First-principles data

compound & space group & method & magnetic moment [μB per atom] \\
\hline
FeKS$_2$ & No. 119 & r2SCAN & 0.0 \\